Calculated properties

When orthorhombic ScSn2Ge (#63) is calculated with PET-MAD-S 1.6 (machine-learned potential) (remark: doubtful: the cell and its end members may not have kept one structure), the energy of mixing from ScGe3 and ScSn3 in the P63/mmc structure is -70.99 meV/atom.